| Crystal | Symmetry | System | Functional | Remark | Result | lab value |
|---|---|---|---|---|---|---|
| RuIrCo3 | Imm2 | - | SevenNet-0 (machine-learned potential) | without LO-TO splitting | ω<sub>max</sub>(Γ) 232 cm⁻¹ | - |
| rhombohedral strontium zinc oxide (11-20) surface | R-3m | t<sub>film</sub> = 3.8 Å | PBEsol | - | VBM depth below vacuum 5.31 eV | - |
| tetragonal VCr<sub>8</sub> (100) surface | I4/mmm | t<sub>film</sub> = 12.7 Å | PBEsol | doubtful: a missing or small moment may come from starting with too little spin, or none | E<sub>surf</sub> 4.13 J/m² | - |
| monoclinic CaH<sub>2</sub>PbO<sub>2</sub>Br<sub>2</sub> | Cm | N at the O position (NO) (3-fold site), sublattice concentration 1/8 | GW (G0W0@r2SCAN) | - | computed E<sub>gap</sub> (HOMO-LUMO) 2.098 eV | - |
| monoclinic Zr<sub>2</sub>Se<sub>3</sub>Te | C2/m | - | PET-OMAD-S (machine-learned potential) | doubtful: it includes the strain energy of another functional's geometry | formation energy -1.23 eV per atom | - |
| tetragonal Mn<sub>2</sub>Au<sub>9</sub>Ag | P4/mmm | Pd at the Au position (PdAu) (site 4 of 4), sublattice concentration 1/18 | PBEsol | not the ground state | D(E) averaged from about 0.4 eV below to about 0.4 eV above E<sub>F</sub> 0.474 states/eV per atom; spin polarization near E<sub>F</sub> -39.57 %; net spin magnetisation per cell 18.13 Bohr magnetons; maximum local spin moment 4.200 Bohr magnetons | - |
| orthorhombic NaLiY<sub>2</sub>F<sub>8</sub> | Cmcm | neutral missing F atom (VF) (next to 2 Y), 24-atom supercell | PBEsol | - | net spin magnetisation per cell 1 Bohr magnetons; maximum local spin moment 0.070 Bohr magnetons | - |
| rhombohedral Y<sub>2</sub>Sc<sub>4</sub>InN<sub>7</sub> | R-3m | neutral missing Y atom (VY), 42-atom host supercell, chemical potentials taken from the elemental phases | MACE-MPA-0 (machine-learned potential) | - | E<sub>f</sub> 5.88 eV | - |
| rhombohedral La<sub>3</sub>AlS<sub>6</sub> | R3 | - | PBEsol | - | formation energy -1.81 eV per atom | - |
| TaMoFe<sub>4</sub> | - | (10-10)-oriented slab, around 8 Å in thickness | v2-sregTM | - | D(E) averaged from about 0.2 eV below to about 0.2 eV above E<sub>F</sub> 1.174 states/eV per atom; spin polarization near E<sub>F</sub> -13.45 %; maximum local spin moment 2.416 Bohr magnetons | - |
| monoclinic Mg<sub>6</sub>S<sub>5</sub>Se (010) surface | C2/m | t<sub>film</sub> = 16.6 Å | r²SCAN | - | computed E<sub>g</sub>^dir 2.248 eV | - |
| cubic plutonium monoantimonide | Fm-3m | - | MGGAC | - | D(E) averaged from about 0.4 eV below to about 0.4 eV above E<sub>F</sub> 1.694 states/eV per atom; spin polarization near E<sub>F</sub> 97.30 %; maximum local spin moment 5.048 Bohr magnetons | ordered moment = 0.75 μB (NaCl type, for Pu, ferromagnetic phase) |